First-principles data

1. N replacing O near the interface of a SiO<sub>2</sub> overlayer on Si<sub>3</sub>N<sub>4</sub>, d = 0.3 Å from interface 2 into a-Si<sub>3</sub>N<sub>4</sub>, local coordination 2 × Si: HISS (remark: one site in one model; the glass itself may hold the carrier; the same calculation in HSE06 missed its lab check) transition level above valence band of amorphous Si3N4 (+1/0) 0.73 eV
2. nitrogen vacancy near the a-Al<sub>2</sub>O<sub>3</sub>/a-Si<sub>3</sub>N<sub>4</sub> interface, d = 3.1 Å from interface 2 into a-Si<sub>3</sub>N<sub>4</sub>, local coordination 3 × Si: hybrid DFT (HSE06) (remark: one site in one model; one charge is only metastable; the glass itself may hold the carrier; the carrier is trapped on other atoms nearby; not converged with the cell's size; this method missed its lab check) transition level above valence band of amorphous Si3N4 (+2/+1) -0.06 eV, transition level below conduction band of amorphous Si3N4 (+2/+1) 4.51 eV, transition level above valence band of amorphous Al2O3 (+2/+1) 2.07 eV, transition level below conduction band of amorphous Al2O3 (+2/+1) 3.37 eV